Computed values

| Compound | Space group | Case | Theory | Remark | Result |
|---|---|---|---|---|---|
| Ti5Ta5Si6 | Amm2 | - | HSE06 | - | N(E) within ~0.4 eV of EF 0.511 states/eV per atom |
| Ta2WMoP4 | P-6m2 | - | HSE06 | - | N(E) within ~0.4 eV of EF 0.353 states/eV per atom |
| CaMg₅Sc₄ intermetallic | P4/mmm, tetragonal | neutral magnesium vacancy defect (site 3 of 3), 40-atom host supercell | r2SCAN+D3(BJ)-ATM | - | N(E) within ~0.4 eV of EF 1.016 states/eV per atom |
| Ti₅In₆ intermetallic | Immm, orthorhombic | - | HISS | - | N(E) within ~0.4 eV of EF 0.444 states/eV per atom |
| MnAu₂Al intermetallic | P4/mmm, tetragonal | - | HSE12s | not the ground state | N(E) within ~0.4 eV of EF 0.271 states/eV per atom; spin polarisation of the electronic states near the Fermi level -20.04 %; maximum local spin moment 4.566 Bohr magnetons |
| lanthanum bismuth selenide (La₆BiSe₅) | C2/m, monoclinic | - | HSE06 | - | N(E) within ~0.4 eV of EF 0.449 states/eV per atom |
| A15 Ta₃Au | - | niobium replacing gold, doped with 12.5% niobium | r2SCAN | - | N(E) within ~0.4 eV of EF 0.977 states/eV per atom |
| SnGe₃Si | R3m, rhombohedral | gallium replacing tin (site 1 of 2), 1 in every 6 substituted | PBEsol | doubtful: it relaxed to a cell whose proportions differ from the given one's by over 8% | N(E) within ~0.4 eV of EF 0.104 states/eV per atom |
| lanthanum rhodium aluminum germanide (La₃RhAl₃Ge₂) | P31m, trigonal | neutral aluminum antisite on the germanium site, 27-atom host supercell | PBEsol | - | N(E) within ~0.4 eV of EF 0.499 states/eV per atom |
| PtNiCu2 | I4/mmm | Fe substituting for Ni, 1 in 8 | PBEsol | - | N(E) within ~0.4 eV of EF 1.178 states/eV per atom; spin polarisation of the electronic states near the Fermi level -12.48 %; net spin magnetization integrated over the cell 4.763 Bohr magnetons; maximum local spin moment 3.059 Bohr magnetons |
| GeSiC | I4₁md, tetragonal | (110) surface plane, 5.9 Å thick film | HSE06 | - | N(E) within ~0.4 eV of EF 0.229 states/eV per atom |
| Ca2MgZnBi4 | C2 | - | BLYP | doubtful | N(E) within ~0.4 eV of EF 0.163 states/eV per atom |